compound, system, functional, remark, valence band maximum relative to the vacuum above [eV], conduction band minimum relative to the vacuum above [eV]
bilayer α-In2Se3 with AbBcA BaCcB stacking (tetrahedral sides facing away from each other), "stacking order: bottom → top, anions: uppercase", DFT (LDA), "not checked against measurements; a layer's own planes slip at some shifts, so it may keep its form only by symmetry", -5.114, -4.623